Q: What does r2SCAN give for the interface between crystalline Zr3HfN4 and a-ZrO2, interfacial oxygen 4.5 nm⁻² (remark: a learned potential made the glass; this method failed its lab check)?
A: The effective work function is 3.787 eV.

Q: What does r2SCAN give for the interface between TcTi and a-Al2O3 (remark: a learned potential made the glass; this method failed a lab check: effective work function on HfO₂)?
A: The effective work function is 4.011 eV.

Q: What does r2SCAN give for the interface between MoTl and a-Al2O3 (remark: a learned potential made the glass; this method failed a lab check: effective work function on HfO₂)?
A: The effective work function is 3.963 eV.

Task: estimate the r2SCAN result for the interface between Pt3Lu and a-Al2O3 (remark: a learned potential made the glass; this method failed a lab check: effective work function on HfO₂).
Answer: effective work function 4.639 eV

Q: What does r2SCAN give for the interface between Co3W and a-HfO2 (remark: a learned potential made the glass; this method failed a lab check: effective work function on HfO₂)?
A: The effective work function is 4.146 eV.

Task: estimate the r2SCAN result for crystalline Mo3Al on amorphous HfSiO4 with 2 O/nm² between them (remark: a learned potential made the glass; this method failed its lab check).
Answer: effective work function 4.344 eV

Task: estimate the r2SCAN result for V3Ca on amorphous HfO2 (remark: a learned potential made the glass; this method failed a lab check: effective work function on HfO₂).
Answer: effective work function 3.270 eV

Q: What does r2SCAN give for the interface between Ni3Bi and a-SiO2 (remark: a learned potential made the glass)?
A: The effective work function is 4.089 eV, the work function of the separated electrode is 4.031 eV and the work of adhesion Wad for rigid separation is 0.047 J m-2.

Task: estimate the r2SCAN result for largely disordered AlPd on amorphous HfO2 with 7 O/nm² between them (remark: a learned potential made the glass; this method failed its lab check).
Answer: effective work function 4.165 eV

Task: estimate the r2SCAN result for the interface between In3Ta and a-HfO2 (remark: a learned potential made the glass; this method failed a lab check: effective work function on HfO₂).
Answer: effective work function 3.964 eV

Q: What does r2SCAN give for crystalline WZrC2 on amorphous HfO2 (remark: a learned potential made the glass; this method failed its lab check)?
A: The effective work function is 4.090 eV.

Q: What does r2SCAN give for the interface between crystalline Sc and a-Al2O3, interfacial oxygen 7 nm⁻² (remark: a learned potential made the glass; this method failed its lab check)?
A: The effective work function is 3.058 eV.

Q: What does r2SCAN give for crystalline Ti on amorphous HfO2 with 2 O/nm² between them (remark: a learned potential made the glass; this method failed its lab check)?
A: The effective work function is 3.589 eV.

Q: What does r2SCAN give for the interface between Os and a-HfSiO4 (remark: a learned potential made the glass; this method failed a lab check: effective work function on HfO₂)?
A: The effective work function is 4.657 eV.

Task: estimate the r2SCAN result for the interface between Re3W and a-SiO2 (remark: a learned potential made the glass).
Answer: effective work function 4.168 eV and work function of the separated electrode 4.405 eV

Q: What does r2SCAN give for crystalline Zr3TiN4 on amorphous HfSiO4 with 7 O/nm² between them (remark: a learned potential made the glass; this method failed its lab check)?
A: The effective work function is 4.785 eV.

Q: What does r2SCAN give for the interface between largely disordered IrTi and a-HfO2 (remark: a learned potential made the glass; this method failed its lab check)?
A: The effective work function is 4.005 eV.

Q: What does r2SCAN give for the interface between Ni3Cd and a-Al2O3 (remark: a learned potential made the glass; this method failed a lab check: effective work function on HfO₂)?
A: The effective work function is 4.175 eV.

Task: estimate the r2SCAN result for the interface between crystalline NbTaN2 and a-HfSiO4, interfacial oxygen 2 nm⁻² (remark: a learned potential made the glass; this method failed its lab check).
Answer: effective work function 4.243 eV

Q: What does r2SCAN give for the interface between crystalline WYN2 and a-Al2O3, interfacial oxygen 7 nm⁻² (remark: a learned potential made the glass; this method failed its lab check)?
A: The effective work function is 4.087 eV.

Task: estimate the r2SCAN result for the interface between crystalline Mo3HfN4 and a-ZrO2, interfacial oxygen 7 nm⁻² (remark: a learned potential made the glass; this method failed its lab check).
Answer: effective work function 3.797 eV

Task: estimate the r2SCAN result for the interface between crystalline IrTa and a-Al2O3, interfacial oxygen 7 nm⁻² (remark: a learned potential made the glass; this method failed its lab check).
Answer: effective work function 5.027 eV

Q: What does r2SCAN give for the interface between crystalline NbW and a-Al2O3, interfacial oxygen 4.5 nm⁻² (remark: a learned potential made the glass; this method failed its lab check)?
A: The effective work function is 4.251 eV.

Q: What does r2SCAN give for crystalline W3Pb on amorphous HfO2 (remark: a learned potential made the glass; this method failed its lab check)?
A: The effective work function is 3.956 eV.

Q: What does r2SCAN give for the interface between crystalline Ni3Ta and a-ZrO2 (remark: a learned potential made the glass; this method failed its lab check)?
A: The effective work function is 3.997 eV.

Task: estimate the r2SCAN result for crystalline W3ZrN4 on amorphous HfO2 with 4.5 O/nm² between them (remark: a learned potential made the glass; this method failed its lab check).
Answer: effective work function 4.491 eV

Q: What does r2SCAN give for the interface between crystalline MoTa and a-HfSiO4, interfacial oxygen 2 nm⁻² (remark: a learned potential made the glass; this method failed its lab check)?
A: The effective work function is 4.392 eV.

Task: estimate the r2SCAN result for the interface between Pd3Mn and a-HfO2 (remark: a learned potential made the glass; this method failed a lab check: effective work function on HfO₂).
Answer: effective work function 4.646 eV

Q: What does r2SCAN give for the interface between largely disordered NbPb and a-ZrO2, interfacial oxygen 4.5 nm⁻² (remark: a learned potential made the glass; this method failed its lab check)?
A: The effective work function is 3.979 eV.

Q: What does r2SCAN give for the interface between crystalline NiRh and a-HfO2, interfacial oxygen 7 nm⁻² (remark: a learned potential made the glass; this method failed its lab check)?
A: The effective work function is 5.772 eV.

Q: What does r2SCAN give for the interface between crystalline NbTiC2 and a-HfO2, interfacial oxygen 7 nm⁻² (remark: a learned potential made the glass; this method failed its lab check)?
A: The effective work function is 4.011 eV.

Q: What does r2SCAN give for the interface between largely disordered LaNb and a-HfSiO4, interfacial oxygen 2 nm⁻² (remark: a learned potential made the glass; this method failed its lab check)?
A: The effective work function is 3.580 eV.